DFT results

compound	space group	case	functional	remark	defect formation enthalpy ΔH_f [eV]
Ca4NBiSe	Cmcm	neutral Ca vacancy (site 3 of 3), 28-atom cell, from the pure elements	HSE06	doubtful: it includes the strain energy of another functional's geometry	4.58
Hf2Ni9Al	P4/mmm	neutral Al vacancy, 48-atom cell, from the pure elements	PBEsol	-	4.15
Ba6Pt2PdAu	No. 146	neutral interstitial Pd (Pd_i), 30-atom cell, from the pure elements	MACE-MPA-0 (machine-learned potential)	-	-0.54
La7Bi2SbN2	No. 139	neutral O interstitial (O_i), 24-atom cell, from the pure elements	MACE-MPA-0 (machine-learned potential)	-	-4.38
In3GaAl2P6	No. 6	neutral Al monovacancy (VAl) (site 2 of 2), 24-atom cell, from the pure elements	PET-OMat-S (machine-learned potential)	-	4.70
Sr4YTe5	I4/m	neutral Te vacancy (next to 4 Sr and 2 Y), 30-atom cell, from the pure elements	MS-B86bl	doubtful: it includes the strain energy of another functional's geometry	3.87
Ca2ZnSn	No. 123	neutral Sn monovacancy (VSn), 32-atom cell, from the pure elements	optB88-vdW	doubtful: it includes the strain energy of another functional's geometry	1.61
CaMn2Bi2	No. 164	neutral Bi monovacancy (VBi), 30-atom cell, from the pure elements	PBEsol	-	2.61
ordered PtS1.5Se0.5	No. 6	neutral Pt monovacancy (VPt) (next to 5 S and 1 Se), 24-atom cell, from the pure elements	PET-MAD-S 1.6+D3(BJ) (machine-learned potential)	doubtful: the cell, or its vacuum, may be too small for this result	3.67
Bi10Te3	No. 166	neutral Bi monovacancy (VBi) (site 2 of 5), 52-atom cell, Bi-rich	r²SCAN+D3(BJ)	-	1.73
AuInSn	No. 216	neutral In-on-Au antisite (InAu), 24-atom cell, from the pure elements	LAK	doubtful: it includes the strain energy of another functional's geometry	1.53
Sn4Si3Ge5	No. 156	neutral Sn-on-Si antisite (SnSi) (site 1 of 3), 36-atom cell, from the pure elements	r²SCAN	-	0.19
SiC	No. 38	neutral C monovacancy (VC) (next to 4 Si), 48-atom cell, C-rich	r²SCAN+rVV10	-	2.10
MgRuNiAl	F-43m	neutral Al-on-Ni antisite, 32-atom cell, from the pure elements	mBEEF	doubtful: it includes the strain energy of another functional's geometry	0.31
Ta2Rh5Ni	No. 55	neutral Rh monovacancy (VRh) (site 3 of 3), 32-atom cell, from the pure elements	vdW-DF2	doubtful: it includes the strain energy of another functional's geometry	1.07
ordered Ta0.25Nb1.75N	No. 156	neutral N monovacancy (VN) (site 1 of 4), 48-atom cell, from the pure elements	HSE06	doubtful: it includes the strain energy of another functional's geometry	3.32
Pt2NiCu5	Pmmm	neutral Cu-on-Pt antisite, 32-atom cell, from the pure elements	vdW-DF-cx	doubtful: it includes the strain energy of another functional's geometry	0.40
Y3Sb	P1	neutral Y interstitial, 32-atom cell, Y-rich	HSE06	doubtful: it includes the strain energy of another functional's geometry	2.64
Pt9NiSi5	I-4m2	neutral H interstitial, 30-atom cell, from the pure elements	vdW-DF2	doubtful: it includes the strain energy of another functional's geometry	2.08
Fe2NiGa	P4/mmm	neutral Ga-on-Fe antisite, 32-atom cell, from the pure elements	PBEsol	-	-0.23
CsNi2F6	I41/amd	neutral Cs vacancy, 36-atom cell, from the pure elements	HSE06	doubtful: it includes the strain energy of another functional's geometry	5.94
SrAg2InGa	Imm2	neutral Ag-on-In antisite, 25-atom cell, from the pure elements	r²SCAN	-	0.67
RuRh5Pd2	I4/mmm	neutral Rh-on-Pd antisite, 32-atom cell, from the pure elements	r²SCAN+D3(BJ)	-	-0.05
La2NiN2	No. 139	neutral Ni-on-N antisite (NiN), 25-atom cell, from the pure elements	HSE06	doubtful: it includes the strain energy of another functional's geometry	3.96
La2CN3Cl	Cmmm	neutral Cl vacancy, 28-atom cell, from the pure elements	PBEsol	-	4.33
Zr3Ti4NiSi8	Pm	neutral Zr vacancy (site 2 of 3), 32-atom cell, from the pure elements	PET-MAD-S 1.6 (machine-learned potential)	-	3.71
elpasolite Cs2NaBiF6	-	neutral F monovacancy (VF), 30-atom cell, from the pure elements	LDA	doubtful: it includes the strain energy of another functional's geometry	5.52
Ta3Ni2	No. 139	neutral Ta monovacancy (VTa) (14-fold site), 25-atom cell, Ta-rich	r²SCAN+SOC	-	3.28
Ti4GaC2S	No. 187	neutral S-on-C antisite (SC), 32-atom cell, from the pure elements	PBEsol	-	-0.05
ZrPtPdIn	No. 216	neutral Zr-on-Pt antisite (ZrPt), 32-atom cell, from the pure elements	HSE06	doubtful: it includes the strain energy of another functional's geometry	2.92
Ga3AlN2As2	No. 6	neutral As-on-N antisite (AsN) (next to 1 Al and 3 Ga), 32-atom cell, from the pure elements	PBEsol	-	-0.17
V4Co5Sb5	No. 82	neutral Co monovacancy (v_Co) (7-fold site), 28-atom cell, from the pure elements	r²SCAN	-	1.67